- rearranged bare β-Ga2O3(010) after HBr adsorption to a coverage of 7.3 nm⁻², removal of one surface atom as GaBr3(g), 1.37 nm² slab cell: HSE06//r2SCAN+rVV10 (remark: not checked against measurements; a rebuilt layer, which a real surface needn't reach; an upper bound) removal energy (at the easiest site found, with any ligands taken from the surface) 0.70 eV
- cubic Y2O3 in Ia-3, #206, oxygen-hydrogen pair (O_i–H_i), charge 0, spin 1/2, about C1 symmetry, nucleus: O with 4 Y at 2.25 to 2.30 Å, 2.77 Å from the atom with the most spin: r2SCAN on HSE06 geometries (remark: this charge is never the stable one) quadrupole coupling eQVzz/h of ¹⁷O -0.91 MHz, net spin on the atom (in its Voronoi cell) 0.040 electrons
- WO3 in P21/c, Sc on W's site: DD-RSH-CAM (remark: this charge state isn't settled) distance from the Sc atom to its nearest neighbour, O (charge +3) 1.86 Å, displacement of the Sc atom from the lattice site (charge +3) 0.74 Å, distance from the Sc atom to its nearest neighbour, O (charge +2) 1.89 Å, displacement of the Sc atom from the lattice site (charge +2) 0.75 Å, distance from the Sc atom to its nearest neighbour, O (charge +1) 1.93 Å, displacement of the Sc atom from the lattice site (charge +1) 0.56 Å
- cation-deficient wurtzite ZnO with 4.17% of cation sites vacant to compensate In on 8.33% of cation sites, cell and ions relaxed to zero stress, single Zn42In4O48 SQS cell: r2SCAN (remark: not checked against measurements) longitudinal sound speed along c at open circuit 5.73 km/s
- amorphous oxide of Ga and Zn in the atomic ratio 2:1, Zn atom (bonded to 4 O; 2.98 Å from the defect) at interstitial H (charge -1; as a hydroxyl; nearest metals Ga at 2.4 Å, Ga at 2.6 Å, Ga at 2.9 Å, Zn at 3.0 Å and Ga at 3.1 Å): LAK on r2SCAN geometries (remark: such values missed their lab check; a learned potential made the glass; metals trap two of the electrons) quadrupole coupling C_Q of ⁶⁷Zn 20.6 MHz
- NbB2 in P6/mmm, #191, silver replacing niobium (Ag_Nb): r2SCAN Bader charge of Ag 0.37 e, magnetic moment of Ag 0 μB, relaxation volume 2.8 Å³, shortest Ag-B distance 2.46 Å, shortest Ag-Nb distance 3.07 Å
- HfZrO4 in Pc, La on Zr's site next to W on Hf's site, an ordered alloy, in its lowest form at each charge: HSE06 (remark: not checked against measurements) change in formation energy at a hydrostatic volume change of -1.5% (charge +1, Fermi level at the valence band top) 196 meV, change in formation energy at a hydrostatic volume change of +1.5% (charge +1, Fermi level at the valence band top) -218 meV, change in formation energy at -2% biaxial strain in the (001) plane (charge +1, Fermi level at the valence band top) 357 meV, change in formation energy at +2% biaxial strain in the (001) plane (charge +1, Fermi level at the valence band top) -481 meV, change in formation energy at -1% strain under uniaxial stress along [100] (charge +1, Fermi level at the valence band top) 92 meV, change in formation energy at +1% strain under uniaxial stress along [100] (charge +1, Fermi level at the valence band top) -103 meV
- interstitial H near the interface of HfO2 on Ge(001), 1.2 Å into the Ge from interface 2, the lower (001) face of Ge against HfO2, bonded to 1 O at charge +1, bonded to 1 O at charge -1: HSE06 (remark: one site in one model; one charge is only metastable; includes a wider rearrangement of the stack; its depth differs with its charge; this method missed its lab check) transition level above valence band of Ge (+1/0) 0.94 eV, transition level below conduction band of Ge (+1/0) -0.28 eV, transition level above valence band of amorphous HfO2 (+1/0) 2.74 eV, transition level below conduction band of amorphous HfO2 (+1/0) 2.81 eV
- a-Ru24W36C40, generated by melt quenching: LDA on PBEsol geometries (remark: some light atoms bonded to each other; not fully relaxed; a learned potential made the glass) density of states at the Fermi level 0.49 states/(eV atom)
- monoclinic β-Ga2O3 (C2/m) with 5.56% of the O atoms replaced by Se (3.2×10²¹ cm⁻³), neutral-dopant supercell, site adjacent to 3 Ga atoms (1 on tetrahedral sites), cell held at the pristine r2SCAN lattice, spin-orbit coupling omitted: TASK on r2SCAN geometries (remark: not checked against measurements) shift of the conduction band edge on doping (aligned at the host's cores) 0.247 eV, spectral weight kept by the conduction band edge 92 %, share of the conduction band edge on Se 2.7 %
- amorphous In-Ga-Zn-O (In:Ga:Zn = 5:1:6), Zn atom (bonded to 4 O; 3.11 Å from the defect) at interstitial H (charge -1; as H on metal; nearest metals Zn at 1.6 Å, In at 2.6 Å, Zn at 2.7 Å, Ga at 3.1 Å and Zn at 3.1 Å): r2SCAN (remark: not checked against measurements; a learned potential made the glass; usually not the lowest form at this charge; includes a lasting rearrangement of the glass; without the cell's charged background, about 0.2 eV higher per unit of positive charge; with the core hole its sign may differ) initial-state Zn 1s binding-energy shift (relative to its element's mean in the defect-free film) 0.17 eV, initial-state Zn 1s binding-energy shift (relative to the same atom without the defect) 0.45 eV
- gaseous Mo(allyl)(CO)2, name: (allyl)dicarbonylmolybdenum: G0W0@ωB97X-D3(BJ)//ωB97X-D3(BJ) (remark: not checked against measurements; a ground state's spin is unsure) binding energy of occupied level 1 (counted from the highest, with levels of like energy grouped) 7.3 eV, binding energy of occupied level 2 (counted from the highest, with levels of like energy grouped) 7.6 eV, binding energy of occupied level 3 (counted from the highest, with levels of like energy grouped) 7.9 eV, binding energy of occupied level 4 (counted from the highest, with levels of like energy grouped) 9.2 eV, binding energy of occupied level 5 (counted from the highest, with levels of like energy grouped) 9.5 eV, binding energy of occupied level 6 (counted from the highest, with levels of like energy grouped) 11.2 eV
- amorphous In-Ga-Zn-O (In:Ga:Zn = 3:1:1), Ga atom (bonded to 4 O; 3.67 Å from the defect) at interstitial H (charge -1; as H on metal; nearest metals Zn at 1.6 Å, In at 2.0 Å, In at 2.7 Å, Ga at 3.1 Å and In at 3.4 Å): LAK on r2SCAN geometries (remark: such values missed their lab check; a learned potential made the glass; usually not the lowest form at this charge) quadrupole coupling C_Q of ⁷¹Ga -11.6 MHz
- gas-phase complex formed between Al(CH3)3 and (CH3)2NNH2 before protolysis releases CH4 and leaves Al(CH3N(CH3)NH)(CH3)2, multiplicity = 1: PW6B95-D3(BJ)//ωB97X-D3(BJ) (remark: not checked against measurements) enthalpy at 298 K relative to the separated reactants -108.1 kJ/mol
- adsorbate-free rutile-type TiO2(110), ordered monolayer of the carboxylic acid C9H18O2 (R-COOH → RCOO* + H*, R = octyl, H* on a surface anion), 5.23 molecules/nm², 2 per cell: r2SCAN+rVV10 on rev-vdW-DF2 geometries (remark: this kind of calculation missed its lab check; sensitive to the slab's thickness; such changes were mostly too negative; not every molecule is bonded to the surface; protons moved, so the layer isn't quite the equation's product) change in work function on coating (the step in the vacuum level, with no band bending) -2.04 eV
- shorted MFM stack of RuAl(110)/o-Hf0.5Zr0.5O2(001) (Pca21)/RuAl(110), 8 cation planes thick, ordered alloy, CsCl-type RuAl strained to fit the film, abrupt single-domain model, polarization counted from cubic fluorite, with 1 O added for each outermost cation at its top interface, polarized away from the top interface: TASK on r2SCAN+rVV10 geometries (remark: not checked against measurements; an electrode reconstructed) shift of the top interface's electron barrier from the stoichiometric interface's 0.10 eV